Simulation summary

amorphous In-Ga-Zn oxide (In:Ga:Zn = 1:1:4), Zn atom (bonded to 4 O at 1.88 to 2.08 Å) (the 2nd highest in coupling of 3 such), defect-free, quenched sample 2 by r2SCAN with semicore states (remark: such values missed their lab check; a learned potential made the glass) -> ⁶⁷Zn C_Q -21.9 MHz
Mo(110)/w-AlN(0001)/Mo(110) capacitor in short circuit, 6 cation planes thick, bcc Mo strained to fit the film, abrupt single-domain model by PBEsol on r2SCAN+rVV10 geometries (remark: the same calculation in HSE06 missed its lab check; the film is so thin that its interfaces distort its middle) -> E$_{C}$ − E$_{F}$ at the interface that the polarisation points away from 1.85 eV, n-type SBH (polarization into the interface) 2.45 eV, hole barrier height for polarization directed away from the interface 2.40 eV, p-type Schottky barrier with polarisation pointing towards the interface 1.79 eV
HfN (hafnium nitride) in Fm$\bar{3}$m, cubic, point defect $\mathrm{Ta_{i}}$ by r²SCAN (remark: not checked against measurements) -> E$_{sol}$(Ta) vs. bulk Ta 11.63 eV
a-GaZnO (Ga:Zn = 5:1), O vacancy holding one H (charge 0; as H on metal; the missing O was bonded to 3 Ga; nearest metals Ga at 1.8 Å, Ga at 1.9 Å, Ga at 2.8 Å, Ga at 2.9 Å and Zn at 3.4 Å) by LAK on r2SCAN geometries (remark: not checked against measurements; a learned potential made the glass; the structure isn't a minimum in HSE06; this form is never the stable one in HSE06) -> standard deviation of the complete electron paramagnetic resonance line shape from hyperfine coupling to indium, gallium and hydrogen nuclei 77.9 mT, overall ESR hyperfine broadening from In, Ga and H nuclei (standard deviation σ, single dominant nucleus excluded) 14.3 mT, spin PR (fraction of the ~170-atom supercell) 0.043